Computed values

PBEsol on HSE06 geometries predicts that the (Au_Si–N_Si) defect complex in Si (silicon) (charge -1, spin 1/2, about Cs symmetry, nucleus: Au with 3 Si at 2.36 to 2.38 Å, part of the defect and with the most spin) (remark: transition-metal guests' couplings missed their lab check; the orbital term is left out, and may be large) has an isotropic hyperfine parameter a for ¹⁹⁷Au of -15.5 MHz and a dipolar part T of the ¹⁹⁷Au hyperfine coupling (A∥ = a_iso + 2T) of 16.1 MHz.